Simulation summary

Task: estimate the DFT-HSE06 result for a calcium substitutional on lanthanum (next to 6 La and 6 Sc) in La$_2$Sc (R32) (substituted fraction x = 1/16).
Answer: substitution energy 0.42 eV

Q: What does rMS-RPBEl give for a manganese substitutional on indium in indium vanadate-V (substituted fraction x = 1/4) (remark: doubtful: it includes the strain energy of another functional's geometry)?
A: The substitution energy is -0.25 eV.

Q: What does PET-OMat-S (machine-learned potential) give for a lanthanum substitutional on molybdenum (site 1 of 2) in δ-molybdenum mononitride (P6$_3$mc) (substituted fraction x = 1/16)?
A: The substitution energy is 1.79 eV.

Q: What does r2SCAN+D3(BJ)-ATM+SOC give for a tin substitutional on aluminum (site 2 of 2) in Al$_2$B$_3$As$_3$Sb$_2$ (C2) (substituted fraction x = 1/10) (remark: doubtful: it includes the strain energy of another functional's geometry)?
A: The substitution energy is 1.93 eV.

Q: What does MACE-MPA-0 (machine-learned potential) give for Cd substituting for Li (13-fold site) in Li2Sb (P31c) (1 in 36)?
A: The substitution energy is 0.81 eV.

Task: estimate the DFT-PBEsol result for a copper substitutional on gold (site 1 of 2) in AuAg$_2$ (P-62m) (substituted fraction x = 1/9).
Answer: substitution energy 0.30 eV

Task: estimate the DFT-r2SCAN result for Cu substituting for Cd (site 2 of 3) in MgCd7O8 (P3m1) (1 in 21).
Answer: substitution energy 1.76 eV

Task: estimate the DFT-PBEsol result for a cadmium substitutional on zinc (site 2 of 3) in ScHf$_2$Zn$_9$ (C2/m) (substituted fraction x = 1/27).
Answer: substitution energy 0.45 eV

Task: estimate the r2SCAN+SOC result for an iodine substitutional on sulfur (3-fold site) in Bi$_3$S$_4$ (R-3m) (substituted fraction x = 1/16) (remark: doubtful: it includes the strain energy of another functional's geometry).
Answer: substitution energy 0.16 eV

Q: What does AM05 give for W substituting for Zr in Zr2NiZn3 (P63/mmc) (1 in 12) (remark: doubtful: it includes the strain energy of another functional's geometry)?
A: The substitution energy is 1.56 eV.

Task: estimate the r2SCAN+rVV10 result for a nickel substitutional on cobalt in CoGa$_2$ (Fddd) (substituted fraction x = 1/12) (remark: doubtful: it includes the strain energy of another functional's geometry).
Answer: substitution energy -0.48 eV

Task: estimate the optB86b-vdW result for a germanium substitutional on aluminum (next to 6 Al, 4 Cu and 4 Rh) in RhCu$_2$Al$_3$ (P4/mmm) (substituted fraction x = 1/12) (remark: doubtful: it includes the strain energy of another functional's geometry).
Answer: substitution energy 1.41 eV

Q: What does DFT-PBEsol give for a sulfur substitutional on phosphorus (4-fold site) in tungsten diphosphide (Cmc2$_1$) (substituted fraction x = 1/24)?
A: The substitution energy is 0.30 eV.

Task: estimate the DFT-PBEsol result for Zr substituting for Cu (site 2 of 2) in Cu2ZnGeTe4 (I-4) (1 in 8).
Answer: substitution energy 0.10 eV

Q: What does DFT-PBEsol give for a titanium substitutional on scandium (site 2 of 2) in YSc$_2$GaN$_4$ (Pm) (substituted fraction x = 1/8)?
A: The substitution energy is 0.90 eV.

Task: estimate the DFT-PBEsol result for a lanthanum substitutional on yttrium (next to 1 As, 2 P and 3 Te) in Y$_8$AsP$_3$Te$_4$ (R-3m) (substituted fraction x = 1/16).
Answer: substitution energy 0.04 eV

Task: estimate the GAM result for an indium substitutional on palladium (4-fold site) in La$_2$Pd$_3$IrSn$_4$ (C222) (substituted fraction x = 1/9) (remark: doubtful: it includes the strain energy of another functional's geometry).
Answer: substitution energy 1.22 eV

Task: estimate the DFT-r2SCAN result for a niobium substitutional on tantalum in TaWGe (P31m) (substituted fraction x = 1/9).
Answer: substitution energy -0.18 eV

Q: What does OFR2 give for Li substituting for Ag (site 2 of 2) in AuAg2GeSe4 (I-4) (1 in 8) (remark: doubtful: it includes the strain energy of another functional's geometry)?
A: The substitution energy is -1.76 eV.

Q: What does DFT-HSE06 give for a barium substitutional on strontium in Sr$_2$MgPd$_3$Ge$_4$ (C222) (substituted fraction x = 1/6)?
A: The substitution energy is 0.15 eV.

Task: estimate the DFT-r2SCAN result for a copper substitutional on zinc (site 1 of 2) in ordered Cd$_{0.75}$Zn$_{0.25}$S (P3m1) (substituted fraction x = 1/6).
Answer: substitution energy 1.97 eV

Q: What does PET-OMat-S (machine-learned potential) give for a manganese substitutional on copper (site 2 of 2) in Ag$_5$Cu$_3$ (Pmm2) (substituted fraction x = 1/12)?
A: The substitution energy is 0.31 eV.

Task: estimate the DFT-HSE06 result for Ge substituting for Pb in PbTi3O7 (P21/m) (1 in 4) (remark: doubtful: it includes the strain energy of another functional's geometry).
Answer: substitution energy 0.56 eV

Q: What does PET-OMat-S (machine-learned potential) give for a lithium substitutional on silver in AgGa$_2$Se$_4$ (P-42m) (substituted fraction x = 1/4)?
A: The substitution energy is -1.54 eV.